Simulation summary

| Compound | Symmetry | System | Functional | Remark | Result |
|---|---|---|---|---|---|
| wurtzite aluminum nitride | P6_3mc | Zr at the Al position neighboring an Al-site vacancy (Zr(Al)–V(Al)), charge -1, spin 1/2, about C1 symmetry, nucleus: N with 4 Al at 1.89 to 1.90 Å, 2.89 Å from the atom with the most spin, the lower in isotropic coupling's size of 2 such | HSE06 | - | principal component of A(¹⁴N) with the smallest absolute value 2.17 MHz; ¹⁴N HFC principal value A_ii (second largest in magnitude) 2.17 MHz; principal ¹⁴N hyperfine coupling constant of largest magnitude 8.09 MHz; core contribution to A_iso(¹⁴N) -1.78 MHz |
| one H2S molecule on free-standing monolayer h-BN with a triangular 16-atom hole (ten B and six N) whose 12 rim atoms are replaced by O | - | the relaxed defect's two sides differ, and one is called the upper | r2SCAN+rVV10 | r2SCAN+rVV10 missed its lab check on the few such cases measured | adsorption energy in the physisorption well on the upper side, negative if bound -0.265 eV |
| amorphous indium zinc oxide with an atomic In:Zn ratio of 5:1 | - | In atom (bonded to 5 O at 2.08 to 2.22 Å) (the higher in coupling of 2 such), defect-free, quenched sample 5 | HSE06 on r2SCAN geometries | such values missed their lab check, which had only other elements; a learned potential made the glass | C_Q (e²qQ/h) of ¹¹⁵In 284 MHz |
| amorphous Ga2O3 | - | O atom (bonded to 3 Ga; 3.00 Å from the defect) at an O vacancy (charge +2; the missing O was bonded to 4 Ga; nearest metals Ga at 2.1 Å, Ga at 2.1 Å, Ga at 2.3 Å, Ga at 2.4 Å and Ga at 3.1 Å) | LAK on r2SCAN geometries | such values missed their lab check; a learned potential made the glass | ¹⁷O quadrupolar coupling constant C_Q 5.40 MHz |
| titanium mononitride (TiN) | Fm-3m | vacancy-mediated Sn diffusion, on N's site, paired with a vacancy of N | RPBE on r2SCAN geometries | not checked against measurements | E_b(solute–vacancy), with E_b > 0 for attraction 0.28 eV |
| second intermediate in Si–O bond cleavage of Si(OSiH3)(OH)2-OSiH3 (SiO2 cluster model) by H3PO4 in water | - | 2 further explicit waters, etchant at 1 mol/L, associative path; at this point: adduct | B3LYP-D4/C-PCM | - | silicon–oxygen separation along the bond to the leaving group 1.957 Å |
| three-N-backbonded Ga dangling bond plus OH near the interface between Si3N4 and the polar faces of Al0.25Ga0.75N | - | 0.6 Å into the Al0.25Ga0.75N from interface 1, the metal face, (0001), of Al0.25Ga0.75N against Si3N4 | HSE06 | one site in one model; the passivant also bonds to other atoms; its depth differs with its charge | net spin polarization N↑ − N↓ in charge state +2 0.00 μ_B |
| zinc blende GeSi | F-43m | Ir at the Si position (Ir(Si)) | HSE06 | unreliable, as a larger cell changes the relaxation energy greatly | lattice reorganization energy λ (e⁻ capture, initial q = +1) 0.18 eV; mean energy of the phonons coupled to electron capture by a center of charge +1 29 meV |